B1 InP | DFT (r2SCAN) | modulus of rigidity 42.2 GPa | modulus of elasticity 109 GPa [measured: InP (F-43m): shear modulus = 34 GPa, Young's modulus = 86 GPa]
AgAu3In (space group P21/m) | DFT (r2SCAN) | density ρ 14.80 g/cm^3 | decomposition energy (negative if stable) 40 meV atom⁻¹ | atomisation energy per atom 3.22 eV atom⁻¹ | N(E$_{F}$) 0.28 per eV per atom
BaCa$_{2}$Sb$_{2}$ (space group No. 164) | r²SCAN+rVV10 | mean atomic volume 38.5 A^3/atom
half-Heusler TiPtSn (space group F-43m) | AMSET (on r²SCAN's bands) | electron mobility in the cell 97.0 cm² V⁻¹ s⁻¹ | hole mobility in the cell 49.3 cm² V⁻¹ s⁻¹